Simulation summary

formula  case  method  remark  result
Ti-site co-substituted α-PbO2-type TiO2 (1 Ba + 2 Ta, 16-f.u. cell)  minimum-energy configuration among those examined, symmetry C2, at zero applied stress  r²SCAN+rVV10  not checked against measurements; the α-PbO2-type cell is partly reconstructed; the α-PbO2-type cell's phonons weren't tested  mean bond length of Ba 2.511 Å; effective coordination number of Ba 7.2; mean bond length of Ti 1.940 Å; effective coordination number of Ti 5.4; mean bond length of Ta 2.025 Å; effective coordination number of Ta 6.1
cleavage of HI* to H* + I* on Mo(110) with a preadsorbed O adlayer of areal density 10.7 nm⁻²  in-plane cell area 1.12 nm²  rev-vdW-DF2  this method missed its lab check on clean surfaces' barriers; the layer rearranges into a lower form than its reference; the layer has a lower arrangement that the search missed; the saddle is mainly another motion than the bond's breaking  reverse activation barrier from the separately adsorbed products 2.06 eV
amorphous Ga2O3  Ga atom (bonded to 4 O; 3.03 Å from the defect) at an O vacancy (charge +2; the missing O was bonded to 3 Ga; nearest metals Ga at 1.7 Å, Ga at 2.0 Å, Ga at 2.0 Å, Ga at 3.0 Å and Ga at 3.5 Å)  DFT-r2SCAN  such values missed their lab check; a learned potential made the glass; includes a lasting rearrangement of the glass  quadrupole coupling C_Q of ⁷¹Ga 20.3 MHz; field-gradient asymmetry η 0.51
Si-terminated TaSi2(10-12) surface with one Si atom at 4.2 Å depth replaced by Ge  -  BEEF-vdW on rescaled rev-vdW-DF2 geometries  the same calculation in rev-vdW-DF2 missed its lab check on pure metals  substitution energy (Ge taken from solid Ge, Si returned to solid Si) 0.58 eV
amorphous SiO2 with 4.1 OH per nm²  band of the antisymmetric Si-O stretch of O bonded to two Si (the lower in wavenumber of 2 such; one mode per cell) at the reacting site after the step O-H* + O-SiH3* → (O)2SiH2* + H2 (earlier: SiH3(NiPr2) binds at O-H and loses NiPr2 as HNiPr2), 1.5 nm² cell  r²SCAN+rVV10  one small patch, and a learned potential made the glass; the product may have lower forms  mean length of the stretching bonds 1.634 Å; Cartesian force constant between the bond's two atoms (along the bond) 24.2 eV/Å²; share of the named motion in the band 62 %
InGaZnO4 (amorphous, quench rate = 270 K/ps)  Zn atom (with a share of the trapped electrons; neighbours O at 1.98, 2.12 and 2.14 Å; nearest metal Zn at 2.57 Å; 1.67 Å from the defect) at an O vacancy (charge 0; the missing O was bonded to 1 In and 2 Zn; nearest metals Zn at 1.7 Å, Zn at 1.7 Å, In at 2.5 Å, Ga at 3.6 Å and Zn at 3.6 Å)  DFT-r2SCAN  such values missed their lab check; a learned potential made the glass  quadrupole coupling C_Q of ⁶⁷Zn -22.1 MHz; field-gradient asymmetry η 0.27
Br in place of one Si atom 4.2 Å below the Si-terminated MnP-type RhSi(011) surface  axes b < a < c  rev-vdW-DF2  a whole plane shifted sideways, so it may depend on the slab's size  height of Br above the clean surface's top atoms -4.16 Å; displacement of Br from the lattice site 0.28 Å; distance from Br to the nearest Rh 2.54 Å; distance from Br to the nearest Si 2.90 Å; Bader charge of Br -0.20 e; largest displacement of a host atom 0.46 Å
Σ59 (553)[1-10] symmetric tilt grain boundary in rock-salt TiC  -  RPBE  not checked against measurements  work of separation 4.32 J/m²